At the DD-PBE0 on HSE06 geometries level, Zr substituting for Hf neighboring Sn substituting for Hf (ZrHf–SnHf) in baddeleyite-type HfO2 (charge -1, spin 1/2, about C1 symmetry, nucleus: Hf with 7 O at 2.06 to 2.23 Å, 4.0 Å from the atom with the most spin) (remark: this charge is never the stable one; the isotropic part lacks core polarization) shows a ¹⁷⁷Hf Fermi contact hyperfine interaction of 7.17 MHz and a ¹⁷⁷Hf dipolar HFC A_dip (A∥ = A_iso + 2A_dip) of 0.80 MHz.
According to PBEsol on HSE06 geometries, Mg on Hf's site next to Sr on Hf's site in HfZrO4 (space group Pc) (polar orthorhombic phase, Hf and Zr in alternate (001) planes, charge -1, spin 1/2, about C1 symmetry, nucleus: Hf with 7 O at 2.05 to 2.27 Å, 4.56 Å from the atom with the most spin) (remark: this charge is never the stable one; the isotropic part lacks core polarization) has a ¹⁷⁷Hf Fermi contact hyperfine interaction of 1.34 MHz and a ¹⁷⁷Hf dipolar HFC A_dip (A∥ = A_iso + 2A_dip) of 0.42 MHz.